hydroxylated monoclinic ZrO₂(-111) surface (4.5 bridging OH/nm²), B atom (bonded to 3 Cl, and to O of the surface) of intact adsorbed BCl3, at a coverage of 0.75/nm²
functional: r2SCAN on r2SCAN+rVV10 geometries
remark: a bond of the surface opens
net Bader charge of the boron atom in the ground state: 2.13 e
net Bader charge of the core-ionized boron atom, core-hole charge included: 1.05 e
number of electrons gained by the adsorbate on core-hole formation from Bader analysis, which overestimates the charge transfer: 0.50

4H-silicon carbide, B_{Si}-Ge_{Si}, 4H polytype, charge -1, on the Si site with 4 C at 1.89 to 1.90 Å, atom: B with 4 C at 1.74 to 1.79 Å, part of the defect
functional: r2SCAN
net Bader charge on B in the ground state: 1.74 e

B_i in amorphous Ta₇₅Si₂₅, initially placed in the largest voids and relaxed, averaged over sites
functional: r2SCAN
remark: a learned potential made the glass
electrons lost by B at the lowest-barrier hop's transition state (Bader analysis): -1.31 e
V_B(B) at the TS of the lowest-E_a hop: 11.6 Å^3
magnetic moment of B at the easiest hop's saddle: 0 μ_B
closest-atom distance from B at the transition state of the lowest-barrier diffusion hop: 2.14 Å

bare Al(111), B atom (in B2H5; bonded to 3 H and B, and to Al of the surface) of the adsorbed product of the step B2H6 → H* + B2H5* (B2H6 dissociates at its B-H bond), coverage 0.91 per nm²
functional: r2SCAN on r2SCAN+rVV10 geometries
remark: the product may have lower forms
net Bader charge of the boron atom in the ground state: 0.72 e
net Bader charge of the core-ionized boron atom, core-hole charge included: -0.60 e
number of electrons gained by the adsorbate on core-hole formation from Bader analysis, which overestimates the charge transfer: 0.79

h-boron nitride (P6₃/mmc), B_{N}-O_{N}, +1 charge state, lattice parameters fixed at experimental values
functional: r2SCAN
Bader charge on a single B atom at 2.8 Å from the defect centre: 1.41 e
N Bader charge averaged over 2 atoms located 3.3 Å from the center of the defect: -2.21 e
N Bader charge averaged over 2 atoms located 3.4 Å from the center of the defect: -2.20 e
Bader charge on a single N atom at 3.7 Å from the defect centre: -2.22 e
Bader charge on a single N atom at 3.9 Å from the defect centre: -2.20 e
Bader charge on a single B atom at 4.0 Å from the defect centre: 2.23 e

pristine Ta(110), B atom (in BH2; bonded to 2 H, and to 4 Ta of the surface) of the adsorbed product of the step BH3 → BH2* + H*, at a coverage of 0.81/nm²
functional: r2SCAN on r2SCAN+rVV10 geometries
remark: the product may have lower forms
net Bader charge of the boron atom in the ground state: 0.14 e
net Bader charge of the core-ionized boron atom, core-hole charge included: -1.04 e
number of electrons gained by the adsorbate on core-hole formation from Bader analysis, which overestimates the charge transfer: 0.98